At the RPBE ΔSCF on r²SCAN+rVV10 geometries level, a surface Ir atom (bonded to 9 Ir, and to W of the adsorbate; 0.3 Å above the adsorbate-free surface's top heavy atom) beside intact adsorbed WCl6 on clean Ir(111) surface (adsorbate coverage of 0.98 per nm²) (remark: its lab check passed, but had no case like this; at best metastable, as a reacted form is lower) shows an E_B(Ir 4f7/2) (E_F = 0, calibrated to one experimental line) of 60.76 eV and an Ir 4f7/2 CLS relative to the substrate component of -0.05 eV.